{"compound": "Si₄C₃Ge", "space_group": "#215", "system": "-3% (001) biaxial strain", "method": "MACE-MPA-0 (machine-learned potential)", "mean atomic volume [Å³ per atom]": 12.5}
{"compound": "MgVO₃", "space_group": "#63", "system": "+0.8% (100) biaxial strain", "method": "HSE", "magnetization M [Bohr magnetons per atom]": 0.20}